DFT results

Formula	Symmetry	Theory	Remark	Magnetic moment per atom [μB/atom]
Cu2FeF6	No. 14	r²SCAN+U	-	0.0
Bi2Pa2NpHfO12	No. 8	HSE	the magnetic order is undecided	0.2
CoRhGe	No. 62	r²SCAN	-	0.5
Fe2Al2Si3	Fmm2	r²SCAN	the magnetic order is undecided	0.0